β-Si3N4(0001) with 6.0 NH2 and 6.0 NH per nm², N atom (in AlCl2H5HfN3; bonded to H, Al and Hf; donating an H bond to N) of the adsorbed product of the step Hf-N-H* + AlCl3 → Hf-N-AlCl2* + HCl (earlier: HfCl4 binds at N-H and loses Cl as HCl, then NH3 replaces the grafted group's Cl with NH2, releasing HCl (three times)), coverage 0.67 per nm² by HSE06 ΔSCF on r2SCAN+rVV10 geometries (remark: not checked against measurements; the product may have lower forms) => XPS chemical shift of N 1s vs. N bonded to 3 H in NH3(g) -5.87 eV
SiO2 (amorphous, dried, strained and exposed Si, free OH: 1.4/nm²), N atom (bonded to 3 C, and to Si of the surface) of intact adsorbed NMe3, at a coverage of 0.69/nm² by PBEsol ΔSCF on r2SCAN+rVV10 geometries (remark: not checked against measurements; one small patch, and a learned potential made the glass; the surface is metastable, as it has a lower form) => core-level N 1s binding-energy shift (relative to N bonded to 3 C in gaseous NMe3) 2.50 eV